Calculated properties

## AlCr5Ti6 (space group Immm, No. 71)
SevenNet-0 (machine-learned potential) results
frequency of the lowest Γ-point optical mode (negative values denote imaginary frequencies): 101.3 1/cm